First-principles data

Formula	System	Functional	Remark	Result
reaction Ti(CH3CH(CH2)CH3)CpCl2* → Ti(CH3C(CH2)CH3)CpCl2* + H* on Al-terminated γ-TiAl(110)	-	optB88-vdW//rev-vdW-DF2	this method puts whole depositions too far uphill	reaction energy with each species adsorbed separately 0.19 eV
hydrogen-passivated silicon (110) surface outside the reaction site	reaction GaCl3(g) → GaCl2* + Cl* (dissociative adsorption) at two bonded surface atoms (bare Si and bare Si), periodic surface cell, 1.25 nm²	HSE06-D3(BJ)//r2SCAN+rVV10 with a ωB97M-V cluster correction	not checked against measurements	reaction energy ΔE, separated reactants → product -2.96 eV
the reaction CH2CHOH* → CH2COH* + H* on Ni(111)	-	rev-vdW-DF2	not checked against measurements	reaction energy with each species adsorbed separately -0.11 eV
(0001) face of 4H-SiC with a single hydrogen atom on every outermost silicon	reaction RuO4 → RuO3(H)* + O(H)* (in which its Ru-O bond parts, with what it took from the surface in brackets), simulation cell cross-section 0.98 nm²	r2SCAN+rVV10	not checked against measurements; a structure isn't fully relaxed; on the hexagonally stacked one of this polytype's two terraces	energy change of reaction from isolated reactants to adsorbed products -4.87 eV
BHOC(CH3)(CHC(CH3)(O))* → acac* + BH* on Mo(111)	acac: acetylacetonate	rev-vdW-DF2	not checked against measurements	reaction energy with each species adsorbed separately -0.23 eV
bare ruthenium(0001)	reaction Ru(tmm)(CO)3 → Ru(tmm)(CO)2* + CO* (Ru(tmm)(CO)3 = tricarbonyl(trimethylenemethane)ruthenium) at a full inhibitor layer of trimethylamine (bound by NMe3 → C3H8N* + ½ H2; 3.2 per nm²), simulation cell cross-section 1.57 nm²	rev-vdW-DF2//r2SCAN+rVV10	not checked against measurements; other bonds change too; the inhibitors move aside, over an unknown barrier	energy change of reaction from isolated reactants to adsorbed products -1.47 eV
conversion of Ta(NH3)Br5* to Ta(HBr)(NH2)Br4* on N-terminated ε-TaN(10-11)	-	optB88-vdW//rev-vdW-DF2	this method puts whole depositions too far uphill	reaction energy with each species adsorbed separately 0.92 eV
α-cristobalite SiO2(101) with 4.9 single silanols per nm²	reaction O-Hf(OEt)3* → O-Hf(OH)(OEt)2* + CH2=CH2 (alkene elimination; following O-H* + Hf(OEt)4 → O-Hf(OEt)3* + EtOH; the grafted Hf is bonded to one O and one OH of the surface), 1.63 nm² cell	HSE06-D3(BJ)//r2SCAN+rVV10	not checked against measurements	reaction energy ΔE_r to the isolated products 0.99 eV; reaction energy to the separated products at the best site found 0.91 eV; reaction energy to the adsorbed products, before desorption 0.62 eV; energy needed to release the adsorbed product into the gas phase 0.37 eV
the reaction W(CH3)Br* → WBr* + CH3* on W(110)	-	rev-vdW-DF2	this method puts whole depositions too far uphill	reaction energy with each species adsorbed separately 0.17 eV
CH3CH* → CH3C* + H* on the Al-terminated Al3Ta(110) surface	-	optB88-vdW//rev-vdW-DF2	not checked against measurements	reaction energy with each species adsorbed separately 0.57 eV
hydroxylated m-ZrO2(-111) slab carrying 4.5 bridging OH per nm²	reaction O-H* + Hf(NMe2)4 → O-Hf(NMe2)3* + HNMe2 (Hf(NMe2)4 = tetrakis(dimethylamido)hafnium) at a full inhibitor layer of acetylacetone (enol) (bound by Hacac + OH* → C5H7O2* + H2O; 3.0 per nm²), simulation cell cross-section 1.33 nm²	HSE06-D3(BJ)//r2SCAN+rVV10	not checked against measurements	energy change of reaction from isolated reactants to adsorbed products 2.15 eV
elementary step CH2NH* → CH2N* + H* on the Si-terminated (210) surface of TiSi (cell with b < c < a)	-	optB88-vdW//rev-vdW-DF2	not checked against measurements	reaction energy with each species adsorbed separately -0.39 eV
the reaction Mo(OH)* → MoO* + H* on Si-terminated tetragonal MoSi2(112)	-	optB88-vdW//rev-vdW-DF2	this method puts whole depositions too far uphill	reaction energy with each species adsorbed separately -0.39 eV
the reaction chain-C6* → CCCC* + C2* on Al-terminated Al3Ti(110)	chain-C6: a chain of bare carbon atoms	rev-vdW-DF2	not checked against measurements	reaction energy with each species adsorbed separately 0.32 eV
CHCH(C)O(ads) → CHCHO(ads) + C(ads) on Rh(211)	-	RPBE//rev-vdW-DF2	not checked against measurements	reaction energy with each species adsorbed separately -1.12 eV
vitreous HfSiO4	reaction Si-O + H2 → Si-H + H-O of one molecule with one Si-O bond, at one typical 1.65 Å bond of the attacked SiO4 unit, leaving O shared by 1 Si and 2 Hf, its other bonds at 95° and 127° to this one	r2SCAN+rVV10	this method missed its lab check on reaction energies; a learned potential made the glass; other bonds change too; the search is unsure in glasses with a metal	ΔE_rxn (vs. free molecule + empty glass, negative = favourable) 1.41 eV
bare β-Si3N4(0001) surface	reaction Hf(NMe2)3* → Hf(NMe2)2* + NMe2* (further dissociation; following Hf(NMe2)4 → Hf(NMe2)3* + NMe2*; the grafted Hf is bonded to one N of the surface), periodic surface cell, 1.50 nm²	rev-vdW-DF2//r2SCAN+rVV10	not checked against measurements; other bonds change too; the initial surface has a lower form	ΔE_rxn 0.93 eV
reaction Ru(Me-amd)2(CO)* → Ru(Me-amd)2* + CO* on Ru/Si-terminated CsCl-type RuSi(110)	Me-amd: N,N'-dimethylacetamidinate	optB88-vdW//rev-vdW-DF2	this method puts whole depositions too far uphill	reaction energy with each species adsorbed separately -0.22 eV
CH3CH* → CH3C* + H* on the Si-terminated TaSi2(10-12) surface	-	r2SCAN+rVV10//rev-vdW-DF2	not checked against measurements	reaction energy with each species adsorbed separately -0.30 eV
otherwise Cl-covered Ge(001)-2×1	reaction BH3(g) → BH2* + H* (dissociative adsorption) at the two atoms of one dimer (bare Ge and bare Ge), 2.56 nm² cell	HSE06-D3(BJ)//r2SCAN+rVV10 with a ωB97M-V cluster correction	not checked against measurements; other bonds change too	reaction energy ΔE, separated reactants → product -1.55 eV
C6* chain scission to 2 CCC* over Al-terminated RuAl(100)	chain-C6: a chain of bare carbon atoms	RPBE//rev-vdW-DF2	not checked against measurements	reaction energy with each species adsorbed separately 1.48 eV
reaction Ti(NH2)CpCl3* → TiCpCl3* + NH2* on N/Ti-terminated TiN(100)	-	optB88-vdW//rev-vdW-DF2	this method puts whole depositions too far uphill	reaction energy with each species adsorbed separately 1.21 eV
vitreous Hf2Si2O5N2	reaction Si-N + H2O → Si-OH + H-N of one molecule with one Si-N bond, lowest value found among bonds of this type	r2SCAN+rVV10	this method missed its lab check on reaction energies; a learned potential made the glass; the search is unsure in glasses with a metal	ΔE_rxn (vs. free molecule + empty glass, negative = favourable) -2.39 eV
vitreous HfO2	reaction Hf-O + HF → Hf-F + H-O of one molecule with one Hf-O bond, for one 2.08 Å Hf–O bond chosen for its low-energy transition state, attacked Hf coordinated by 6 O, leaving O by 3 Hf, Hf–O–Hf angles 106° and 147° to that bond	r2SCAN+rVV10	this method missed its lab check on reaction energies; a learned potential made the glass; other bonds change too; the search is unsure in glasses with a metal; the molecule falls apart with no barrier; the attacked bond doesn't fully break	ΔE_rxn (vs. free molecule + empty glass, negative = favourable) -1.15 eV
a-Al2O3 with 7.2 F/nm²	reaction Ru(tmm)(CO)3 → Ru(tmm)(CO)2* + CO (Ru(tmm)(CO)3 = tricarbonyl(trimethylenemethane)ruthenium), simulation cell cross-section 1.11 nm²	rev-vdW-DF2//r2SCAN+rVV10	not checked against measurements; one patch of a glass that a learned potential made; the slab has a lower form	energy change of reaction from isolated reactants to adsorbed products 0.49 eV; reaction energy from the separated reactants to the separated products 0.64 eV; energy cost of desorbing the volatile by-product 0.15 eV
detachment of the N,N'-dimethylacetamidinate ligand from Al(Me-amd)I* to form AlI* + Me-amd* on NiAl(110) with a mixed Al–Ni top layer	Me-amd: N,N'-dimethylacetamidinate	optB88-vdW//rev-vdW-DF2	this method puts whole depositions too far uphill	reaction energy with each species adsorbed separately 0.57 eV
the reaction IrCl3* + SiCl3* → IrCl2* + SiCl4* on Si-terminated IrSi(011) (axes b < a < c)	-	RPBE//rev-vdW-DF2	this method puts whole depositions too far uphill; a bond is so stretched that an adsorbate may be little more than its pieces	reaction energy with each species adsorbed separately 0.28 eV
otherwise clean Si(001)-2×1, with one As atom in the nearest like top site that isn't bonded to the site	reaction Cl* + H* → HCl(g) (recombinative desorption) at neighbouring atoms of two dimers in one row (Si-Cl and Si-H), 2.36 nm² cell	rev-vdW-DF2//r2SCAN+rVV10	not checked against measurements	reaction energy ΔE_r to the isolated products 2.44 eV
surface dissociation step SiH2F2* + * → SiH2F* + F* on Ni/Si-terminated NiSi(111)	-	optB88-vdW//rev-vdW-DF2	not checked against measurements	reaction energy with each species adsorbed separately -0.98 eV
CH2CH(ads) → C2H2(ads) + H(ads) on the Ir(111) surface	-	rev-vdW-DF2	not checked against measurements	reaction energy with each species adsorbed separately -0.35 eV
NH2* → NH* + H* on the Si-terminated NbSi2(10-12) surface	-	r2SCAN+rVV10//rev-vdW-DF2	not checked against measurements; the surface itself rearranges	reaction energy with each species adsorbed separately -0.17 eV
CH2NH* → CH2N* + H* on the Si-terminated Mo3Si(110) surface	-	r2SCAN+rVV10//rev-vdW-DF2	not checked against measurements	reaction energy with each species adsorbed separately 0.21 eV